Calculated properties

## α-diplatinum silicide, Co_i defect
DFT (LDA) results
binding energy of a single interstitial Co atom: -1.09 eV
change in cell volume induced by one extra cobalt atom: 4.3 Å³
change in total magnetic moment of the cell on adding one Co atom: 0.00 Bohr magnetons

## NbBe16Sn7Ge8As32 (space group P-4)
DFT-r2SCAN results
density: 5.01 g/cc
E_hull (compound itself excluded from the hull): 42 meV atom⁻¹
atomization energy per atom: 3.55 eV atom⁻¹